Q: What does r2SCAN give for the (001) tetragonal Ho₂Au₂Sn surface (space group P4₂/mnm, tetragonal) (top layer a half-occupied layer of Au, then Sn and, on the other side, top layer a half-occupied layer of Au, then 2 Ho)?
A: The avg. surface energy γs is 1.35 J m⁻² and the mean direction-averaged surface stress (tensile positive) is 0.8 N/m.

Q: What does r2SCAN give for the (112) orthorhombic Sr₃Cu₂O₅ surface (space group Immm, orthorhombic) (top layer SrO, then Cu and, on the other side, top layer Cu, then O)?
A: The avg. surface energy γs is 1.06 J m⁻², the E − E_VBM of occupied surface states is 0.37 eV, the energy separation of unfilled surface states below the conduction-band bottom is 0.23 eV and the mean direction-averaged surface stress (tensile positive) is 0.4 N/m.

Q: What does r2SCAN give for the (10-11) rhombohedral ScHfN₂ surface (space group R-3m, rhombohedral) (top layer Sc, then N and, on the other side, top layer N, then Hf)?
A: The avg. surface energy γs is 2.53 J m⁻² and the mean direction-averaged surface stress (tensile positive) is 0.2 N/m.

Q: What does r2SCAN give for the (100) tetragonal Sc₂AuZn surface (space group P4/mmm, tetragonal) (top layer ScZn, then ScAu and, on the other side, top layer ScAu, then ScZn)?
A: The avg. surface energy γs is 1.37 J m⁻² and the mean direction-averaged surface stress (tensile positive) is 1.5 N/m.

Task: estimate the r2SCAN result for the (110) orthorhombic SrNb₈O₁₄ surface (space group Pbam, orthorhombic) (top layer Sr₂O₂, then Nb and, on the other side, top layer Nb, then 2 O).
Answer: avg. surface energy γs 1.37 J m⁻² and mean direction-averaged surface stress (tensile positive) -0.9 N/m

Q: What does r2SCAN give for the (11-21) hexagonal HfRhGa surface (space group P-62m, hexagonal) (top layer Rh, then Ga and, on the other side, top layer 2 Rh, then 2 Hf)?
A: The avg. surface energy γs is 1.73 J m⁻² and the mean direction-averaged surface stress (tensile positive) is 2.2 N/m.

Q: What does r2SCAN give for the (001) tetragonal Ba₂PdGa₁₀ surface (space group I4/mmm, tetragonal) (top layer a half-occupied layer of Ba, then Ga)?
A: The avg. surface energy γs is 0.98 J m⁻² and the mean direction-averaged surface stress (tensile positive) is 0.9 N/m.

Q: What does r²SCAN+rVV10 give for the (001) tetragonal Mg₂HgZnSe₄ surface (space group I-42m, tetragonal) (top layer a half-occupied layer of HgZn, then 2 Se)?
A: The avg. surface energy γs is 0.64 J m⁻² and the mean direction-averaged surface stress (tensile positive) is 0.0 N/m.

Q: What does r2SCAN give for the (20-1) surface of Sc2Si9B36C (space group Cm) (ending in half a plane of Sc over Si3B3C and, on the other side, ending in half a plane of Sc over Si)?
A: The avg. surface energy γs is 2.25 J m⁻² and the mean direction-averaged surface stress (tensile positive) is -0.3 N/m.

Task: estimate the r2SCAN result for the (101) tetragonal TiAl₃ surface (space group I4/mmm, tetragonal) (top layer a half-occupied layer of Al, then Al, Al, Al and Ti and, on the other side, top layer a half-occupied layer of Al, then Al, Ti, Al, Al, Al and Ti).
Answer: avg. surface energy γs 1.94 J m⁻² and mean direction-averaged surface stress (tensile positive) 2.1 N/m

Q: What does r2SCAN give for the (0001) surface of Mg2PtZn3 (space group R-3m) (ending in half a plane of Zn over Mg)?
A: The avg. surface energy γs is 1.31 J m⁻² and the mean direction-averaged surface stress (tensile positive) is 1.8 N/m.

Q: What does r2SCAN give for the (100) surface of Fe7SnN2 (space group P4/mmm) (ending in Fe4N2 over Fe3Sn and, on the other side, ending in Fe3Sn over Fe4N2)?
A: The avg. surface energy γs is 1.34 J m⁻² and the mean direction-averaged surface stress (tensile positive) is 1.7 N/m.

Q: What does r2SCAN give for the (10-10) hexagonal YIr₆Ge₃Si surface (space group P-6m2, hexagonal) (top layer 2 Ge, then Ir and, on the other side, top layer Ir, then 2 Ir)?
A: The avg. surface energy γs is 2.08 J m⁻² and the mean direction-averaged surface stress (tensile positive) is 1.5 N/m.

Q: What does r2SCAN give for the (100) monoclinic RhSi₃P₃ surface (space group P2₁, monoclinic) (top layer a half-occupied layer of Si, then P, P, Si and Si and, on the other side, top layer a half-occupied layer of Si, then Si₂P)?
A: The avg. surface energy γs is 1.46 J m⁻² and the mean direction-averaged surface stress (tensile positive) is 0.6 N/m.

Task: estimate the r²SCAN+rVV10 result for the (0001) surface of SrC18 (space group P-62m) (ending in 6 C over Sr and, on the other side, ending in 6 C over 6 C and Sr).
Answer: avg. surface energy γs 0.22 J m⁻², cleavage energy 27.3 meV/Å² and mean direction-averaged surface stress (tensile positive) 0.0 N/m

Q: What does r2SCAN give for the (211) tetragonal YCu₂O₄ surface (space group I4₁/a, tetragonal) (top layer Cu, then O and, on the other side, top layer O, then YO₂)?
A: The avg. surface energy γs is 1.32 J m⁻² and the mean direction-averaged surface stress (tensile positive) is 2.8 N/m.

Task: estimate the r2SCAN result for the (001) orthorhombic BaZn₂O₃ surface (space group Immm, orthorhombic) (top layer Zn, then O and, on the other side, top layer BaO, then Zn).
Answer: avg. surface energy γs 0.98 J m⁻², energy separation of unfilled surface states below the conduction-band bottom 0.30 eV and mean direction-averaged surface stress (tensile positive) 1.8 N/m

Q: What does r2SCAN give for the (11-20) surface of Mg3PdAu2Ga3 (space group P-62m) (ending in half a plane of Ga over 2 Ga and, on the other side, ending in half a plane of Ga over 2 Mg)?
A: The avg. surface energy γs is 1.14 J m⁻² and the mean direction-averaged surface stress (tensile positive) is 0.6 N/m.

Task: estimate the r2SCAN result for the (100) β-PaH₃ surface (top layer a half-occupied layer of H, then Pa and, on the other side, top layer a half-occupied layer of H, then 2 H and Pa₃H₄).
Answer: avg. surface energy γs 1.17 J m⁻² and mean direction-averaged surface stress (tensile positive) 0.7 N/m

Task: estimate the r2SCAN result for the (111) cubic YCu₄Au surface (space group F-43m, cubic) (top layer 3 Cu, then Au and, on the other side, top layer Y, then Cu).
Answer: avg. surface energy γs 1.50 J m⁻² and mean direction-averaged surface stress (tensile positive) 1.9 N/m

Q: What does r²SCAN+rVV10 give for the (001) surface of MgCdGe2As4 (space group I-4) (ending in half a plane of As over CdGe and, on the other side, ending in half a plane of As over MgGe)?
A: The avg. surface energy γs is 0.87 J m⁻² and the mean direction-averaged surface stress (tensile positive) is 1.1 N/m.

Task: estimate the r2SCAN result for the (0001) hexagonal Y₃Mg₃Ir₂Pd surface (space group P-62m, hexagonal) (top layer Mg₃Ir₂, then Y₃Pd and, on the other side, top layer Y₃Pd, then Mg₃Ir₂).
Answer: avg. surface energy γs 1.28 J m⁻² and mean direction-averaged surface stress (tensile positive) 1.3 N/m

Task: estimate the r2SCAN result for the (010) surface of Ti3CuO (space group Cmcm) (ending in Ti over 2 O and, on the other side, ending in 2 Ti over 2 Cu).
Answer: avg. surface energy γs 2.35 J m⁻² and mean direction-averaged surface stress (tensile positive) 2.4 N/m

Task: estimate the r2SCAN result for the (001) orthorhombic Sr₃Ca₃Au₄ surface (space group Amm2, orthorhombic) (top layer Sr, then Sr₂Au₂ and, on the other side, top layer Au, then 2 Ca).
Answer: avg. surface energy γs 0.64 J m⁻² and mean direction-averaged surface stress (tensile positive) 0.7 N/m